compound & system & method & remark & result \\
\hline
reaction of HCl with InCl$_{2}$(H$_{2}$O)–OIn(OH)$_{2}$(H$_{2}$O) (model compound for In$_{2}$O$_{3}$) that cleaves the In–O linkage in aqueous solution & 3 further explicit waters, etchant at 1 mol/L, its parts already together, a path on which the metal first binds the new group & r2SCAN-D4/SMD//B3LYP-D4 & this method missed its lab check; the metal has fewer neighbors than in many solids, so may react far more easily than its film; the metal may hold too few waters; ωB97M-V's barriers on metals are below measured ones; forms with a further bridge, which can be much lower, were left out & Δ‡G at 25 °C (greatest increase from the reactants or any preceding local minimum) 37.6 kJ/mol; log10 of the pseudo-first-order Eyring rate constant per bond in s⁻¹ at 25 °C and 1 mol/L preassociated etchant 6.2 \\
aqueous hydrolysis of the silicon–nitrogen bond by H2O in silicon nitride modeled as the SiF$_{3}$-N(SiH$_{3}$)$_{2}$ cluster & 4 further explicit waters, in pure water, an alternative to the lowest path found, associative path & ωB97M-V/C-PCM//B3LYP-D4 & this method missed its lab check; ωB97M-V's Si-N barriers are far below those from measured etch rates & Δ‡G at 25 °C (greatest increase from the reactants or any preceding local minimum) 42.0 kJ/mol \\
silicon–carbon bond rupture by OH⁻ together with N(CH$_{3}$)$_{4}$⁺ in water for the Si(OH)$_{2}$F–CH$_{3}$ cluster representing a low-k organosilicate & 3 further explicit waters, etchant at 1 mol/L, its parts already together, associative path & LC-ωPBE-D3(BJ)/SMD//B3LYP-D4 & this method missed its lab check; B3LYP-D4 and ωB97M-V disagree, so the saddle may be misplaced & Δ‡G at 25 °C (greatest increase from the reactants or any preceding local minimum) 138.0 kJ/mol; log10 of the pseudo-first-order Eyring rate constant per bond in s⁻¹ at 25 °C and 1 mol/L preassociated etchant -11.4 \\
the aqueous cleavage of the Si-Si bond of SiH2(OH)-SiH3 (a cluster model of silicon) by NH2O⁻ & 3 further explicit waters, etchant at 1 mol/L, an alternative to the lowest path found, associative path & ωB97M-V/SMD//B3LYP-D4 & this method missed its lab check & Δ‡G at 25 °C (greatest increase from the reactants or any preceding local minimum) 28.7 kJ/mol \\